DFT results

crystal  symmetry  system  functional  result
CaGaTiN3  Cc  -  r2SCAN meta-GGA  magnetic moment 0.00 μB per atom
LiIn2PTe2  I-4m2, tetragonal  (001)-oriented surface  r²SCAN+rVV10  specific surface energy 0.41 J m⁻²